Simulation summary

- La4Te2Br3 [P-3m1]: r²SCAN+rVV10 work function of the lowest termination of the easiest face 3.69 eV
- Y2AsO [R-3m]: r²SCAN+rVV10 work function of the lowest termination of the easiest face 3.59 eV